Computed values

1. gallium(III) nitride (GaN), interstitial iron atom, at the global minimum of its migration energy profile: PBEsol (remark: a rival form or path lies close; not checked against measurements) relaxation volume (charge +1, Fermi level at the valence band top) 14.9 Å³, relaxation volume (charge +1, Fermi level at the conduction band bottom) 20.5 Å³
2. bare Mo(110), C atom (in C6H5S; bonded to H and 2 C, and to Mo of the surface; C-C 1.43 to 1.44 Å, C-surface Mo 2.55 Å; one of 2 alike) of reacted PhSH (split into C6H5S (on Mo) and H (on Mo)), coverage 0.89 per nm²: r2SCAN ΔSCF on r2SCAN+rVV10 geometries (remark: not checked against measurements; other products may be lower) core-level C 1s binding-energy shift (relative to C bonded to H and 2 C in gaseous PhSH, C-C 1.39 to 1.40 Å, after adding the adsorbate-free surface's work function) -0.95 eV, initial-state part of the C 1s shift (relative to C bonded to H and 2 C in gaseous PhSH, C-C 1.39 to 1.40 Å, after adding the adsorbate-free surface's work function) 1.79 eV, final-state (screening) part of the C 1s shift (relative to C bonded to H and 2 C in gaseous PhSH, C-C 1.39 to 1.40 Å, after adding the adsorbate-free surface's work function) -2.74 eV
3. Si [Fd-3m], interstitial Ti at the Frank partial of vacancy type, Burgers vector 1/3⟨111⟩, line along ⟨110⟩, fault plane (111), core structure: 5/7 ring, with every atom fourfold, one defect per 15.4 Å of line: r²SCAN (remark: this method missed its lab check; an electronic state is unsure) binding energy to the dislocation (positive if they attract, Fermi level 0.15 eV above the valence band) 0.65 eV, binding energy to the dislocation (positive if they attract, Fermi level 0.54 eV above the valence band) 0.92 eV
4. Ga-Zn-O in the amorphous phase (Ga:Zn at. ratio 1:1), Zn atom (bonded to 4 O; 3.84 Å from the defect) at an O vacancy with one H 2.2 Å away (charge -1; as H on metal; the missing O was bonded to 1 Ga and 3 Zn; the metals nearest to the vacant site are Zn at 1.5 Å, Zn at 1.9 Å, Zn at 2.1 Å, Ga at 2.3 Å and Ga at 3.4 Å): LAK on r2SCAN geometries (remark: such values missed their lab check; a learned potential made the glass; the structure isn't a minimum in HSE06; metals trap two of the electrons) quadrupole coupling C_Q of ⁶⁷Zn 20.5 MHz
5. gaseous Ru(allyl)I(CO)3, name: (allyl)tricarbonyliodoruthenium: G0W0@ωB97X-D3(BJ)//ωB97X-D3(BJ) (remark: not checked against measurements) binding energy of occupied level 19 (counted from the highest, with levels of like energy grouped) 35.3 eV
6. isolated S adatom on Al(110): r2SCAN+rVV10 (remark: not checked against measurements) adsorption energy from the free atom (negative if bound) -5.112 eV
7. Al(CH₃)₂Cl* dissociation to Al(CH₃)₂* and Cl* on the Al/Ni-terminated NiAl(110) surface at a preadsorbed CH₃ coverage of 7.5 nm⁻², surface cell area 0.94 nm²: RPBE//rev-vdW-DF2 (remark: this method puts whole depositions too far uphill; an adsorbed state may be short-lived; the layer rearranges into a higher form than its reference, and a lower one may exist; the layer has a lower arrangement that the search missed) reaction energy (each species adsorbed separately) 0.72 eV
8. substitutional Pt on the Ru site in amorphous Ru₇₂B₂₈, averaged over sites: r²SCAN (remark: a learned potential made the glass) Bader charge of Pt -0.56 e, Bader volume of Pt 15.9 Å³, magnetic moment of Pt 0 μB, distance from Pt to its nearest atom 2.18 Å
9. interfacial O-vacancy–2F complex at the Al₂O₃/GaAs(001) interface with As termination, a-Al₂O₃, 1.8 Å from interface 1 = upper As-terminated GaAs(001) surface in contact with Al₂O₃: HISS (remark: one site in one model; not checked against measurements) binding energy (positive if bound) relative to 2 free F atoms (charge 0 before and after) 11.68 eV, binding energy (positive if bound) relative to 2 free F atoms (Fermi level at the VBM of GaAs) 11.68 eV, binding energy (positive if bound) relative to 2 free F atoms (Fermi level at mid-gap of GaAs) 11.68 eV, binding energy (positive if bound) relative to 2 free F atoms (Fermi level at the CBM of GaAs) 11.68 eV
10. HfC [Fm-3m], interstitial W: RPBE on r2SCAN geometries (remark: not checked against measurements) solution energy (against bulk W) 9.65 eV
11. bare Ir(111), C atom (in a molecule with no bond to the surface; bonded to 3 H and Si; one of 6 alike) of intact adsorbed SiMe3(NHSiMe3), coverage 0.98 per nm²: RPBE ΔSCF on r2SCAN+rVV10 geometries (remark: its lab check passed, but had no case like this; at best metastable, as a reacted form is lower; the hole is probably overscreened in this small cell) core-level C 1s binding energy (from the Fermi level, calibrated to one measured line) 283.96 eV
12. Ru [P63/mmc], W-N pair (W on Ru's site and interstitial N), 96-site supercell, 3.63 Å apart, sharing 2 host neighbours, N beside 6 Ru: r²SCAN shortest N-Ru distance 1.99 Å
13. an O vacancy with added F near the interface of monoclinic HfO2(001) on amorphous SiO2, 0.5 Å into the monoclinic HfO2 from interface 2: TASK (remark: one site in one model; shallow levels aren't counted; includes a wider rearrangement of the stack) stable charge with the Fermi level at the VBM of monoclinic HfO2 1 e, stable charge with the Fermi level at the CBM of monoclinic HfO2 -2 e
14. first transition state in the aqueous cleavage of the Ti-O bond of TiF3-OSi(OH)3 (a cluster model of a silicate of Ti) by HF with H3O⁺, 3 further explicit waters, etchant at 1 mol/L, its parts already together, a path on which the metal first binds the new group; at this point: Ti-F forms and H transfer: ωB97M-V/SMD//B3LYP-D4 Ti-O Wiberg bond order (bond to the leaving group) 0.89, intrinsic atomic orbital charge on the central Ti 1.66 e, intrinsic atomic orbital charge on the leaving O -0.89 e, Ti-F Wiberg bond order (forming bond) 0.06
15. gas-phase dissociative electron attachment e⁻ + MoCl(PMe3) → Mo(PMe3)⁻ (as loosely held pieces) + Cl: B2GP-PLYP-D3(BJ)//ωB97X-D3(BJ) (remark: not checked against measurements) thermochemical threshold energy at 0 K 4.85 eV
16. carbon (C) [Fd3̄m], pair made of a substitutional aluminum dopant and a native carbon interstitial, q = -2, S = 1/2, approximate Cs symmetry: DD-PBE0 on HSE06 geometries net spin on all the Al atoms 0.00 electrons, net spin on all the C atoms 1.00 electrons
17. GaMe3 adsorbed on α-cristobalite SiO2(101) with 4.9 Cl per nm², coverage 0.61 per nm², intact: RPBE-D3//r2SCAN+rVV10 (remark: not checked against measurements; at best metastable, as a reacted form is lower in r2SCAN+rVV10) adsorption energy (negative if bound) -0.30 eV
18. perovskite KTaO3 with 6 Na for K in 8 formula units, one quasi-random cell, stress-free, space group P42mc, pseudocubic axes a ≤ b ≤ c: PBEsol on r2SCAN+rVV10 geometries (remark: not checked against measurements) mean Born effective charge of Na along a 1.10 e, mean Born effective charge of Na along b 1.11 e, mean Born effective charge of Na along c 1.11 e, mean Born effective charge of K along a 1.14 e, mean Born effective charge of K along b 1.11 e, mean Born effective charge of K along c 1.11 e
19. clean Cu₂O(111) surface, C atom (in C5H8N2; bonded to 3 H and N; one of 2 alike) of reacted 1,3-dimethylimidazol-2-ylidene (turned into C5H8N2O (with O from the slab, with no bond to the surface)), coverage = 0.81/nm2: PBEsol ΔSCF on r2SCAN+rVV10 geometries (remark: not checked against measurements; another termination may be more stable; the surface is metastable, as it has a lower form; includes a rearrangement of the slab; other products may be lower) core-level C 1s binding-energy shift (relative to C bonded to 3 H and N in gaseous IMe) -0.08 eV
20. tantalum mononitride (TaN) [P6̄2m], Br at a vacancy trap on the N sublattice, Br coordination: 5 Ta + 6 N, vacancy E_f included, Br ref.: HBr with H₂ evolved, N ref.: pure element: r2SCAN+rVV10 on rescaled r2SCAN geometries (remark: not checked against measurements) solution energy (without zero-point energy) 9.73 eV, solution energy (with zero-point energy from r2SCAN) 9.76 eV
21. ZrO₂(001) (monoclinic phase), hydroxylated with 7.5 bridging OH/nm², etch step *Zr + *OH + HF(g) + NH3(g) → *Zr-F + H2O(g) + NH3(g) (HF turning OH into H2O, with NH3 as the proton's relay), 1.07 nm² surface cell: rev-vdW-DF2//r2SCAN+rVV10 (remark: not checked against measurements; the product is barely a minimum) reaction energy (from the separated reactants to the adsorbed products, before desorption) -1.47 eV
22. zincblende Zn₀.₆₇Mg₀.₃₃O with 16.7% Ca cation substitution, zero stress, one Zn₂₄Mg₁₆Ca₈O₄₈ special quasirandom structure (SQS): PBEsol (remark: not checked against measurements) energy relative to the wurtzite phase 39.6 meV per formula unit
23. aluminium nitride (AlN), aluminum-site iron, charge +1, spin 2, about C3v symmetry, nucleus: Al with 4 N at 1.89 to 1.90 Å, 4.36 Å from the atom with the most spin, mean of 3 alike: r2SCAN on HSE06 geometries quadrupole coupling eQVzz/h of ²⁷Al 1.95 MHz, net spin on the atom (in its Voronoi cell) 0.000 electrons
24. defect complex of an oxygen vacancy and an added hydrogen atom near the a-La₂O₃/a-SiO₂ heterointerface, in the amorphous La₂O₃, 6.1 Å away from interface 1: HISS (remark: one site in one model; shallow levels aren't counted; the passivant doesn't stay bonded at the defect; includes a wider rearrangement of the stack; its depth differs with its charge) stable charge with the Fermi level at the VBM of amorphous La2O3 3 e, stable charge with the Fermi level at the CBM of amorphous La2O3 1 e
25. amorphous indium gallium zinc oxide with an atomic ratio of In:Ga:Zn = 1:1:2, O atom (bonded to 1 In, 2 Ga and 1 Zn at 1.86 to 2.33 Å), quenched, defect-free, sample ID 7: LAK on r2SCAN geometries (remark: such values missed their lab check; a learned potential made the glass) quadrupole coupling C_Q of ¹⁷O 2.94 MHz
26. hydroxylated anatase TiO₂(001) with 4.7 terminal OH/nm², reaction O-H* + MgCp2 → O-Mg(C5H5)* + CpH (first ligand exchange), 1.28 nm² surface cell: RPBE//r2SCAN+rVV10 (remark: r2SCAN+rVV10 missed its lab check on barriers; charge probably enters the slab's conduction band, so it's sensitive to the k-mesh and method) transition-state energy (relative to the separated reactants) 0.77 eV, reverse barrier (from the adsorbed products) 0.72 eV
27. 4H-carborundum, pair made of a native carbon interstitial and a native carbon interstitial, total spin moment of 0 μB in the +2 charge state and 1 μB in the +1 charge state: HISS (remark: from an extrapolated curve; such barriers missed their lab check, and real ones can be far lower) classical capture barrier from the configuration-coordinate curves (electron capture at charge +2) 1.47 eV
28. S diffusion along the Σ5 (001) twist grain boundary in fcc Rh: PBEsol (remark: the same calculation in r2SCAN missed its lab check) migration barrier of the pair of substitutional S and a vacancy on Rh sites (along [310]) 0.97 eV, migration barrier of the pair of substitutional S and a vacancy on Rh sites (along [-130]) 0.99 eV, migration barrier of the S interstitial or interstitialcy (along [310]) 1.07 eV, migration barrier of the S interstitial or interstitialcy (along [-130]) 1.05 eV
29. Ge-Ge + O complex at a regular bond near the GeO₂/Ge(001) interface, d_int = 1.1 Å (in Ge, from interface #1): r²SCAN (remark: one site in one model; not checked against measurements) passivation reaction energy (negative if exothermic) exchanging atoms with O2 molecules (Fermi level at mid-gap of Ge) -2.49 eV, passivation reaction energy (negative if exothermic) from H2O, releasing H2 (Fermi level at mid-gap of Ge) -0.01 eV
30. V_N + 2H defect close to the interface of Si₃N₄ on the polar faces of GaN, interface 1 between GaN (Ga face, (0001)) and amorphous Si₃N₄, 1.5 Å into the Si₃N₄: HSE06 (remark: one site in one model) net spin moment (charge state +1) 0.00 μB
31. decomposition of surface-bound SiClF₃ to surface-bound SiF₃ and Cl on Si-terminated ZrSi₂(021) (c < a < b): r2SCAN+rVV10//rev-vdW-DF2 (remark: not checked against measurements) reaction energy (each species adsorbed separately) -1.60 eV
32. O vacancy in the interface region of SiO₂ on relaxed Si₀.₂₅Ge₀.₇₅(001), 0.1 Å into the Si0.25Ge0.75 from interface 1, total charge 0, reaction: Si-Si + H2 → Si-H + H-Si: r2SCAN+rVV10 + transition-state theory with a kT/h prefactor (remark: one path at one site in one model; may include a change elsewhere in the stack; the reactants have a lower arrangement; not checked against measurements) log10 of the zero-point-corrected forward rate per second (at 125 °C) -14.8, log10 of the zero-point-corrected forward rate per second (at 400 °C) -3.2